With HSE06, we obtain for the v_Ti^{×} defect in trigonal TiHf2C2N [P3m1] (supercell size: 24 atoms) a density of states N(E) averaged over approximately E_F ± 0.4 eV of 0.159 states/eV per atom.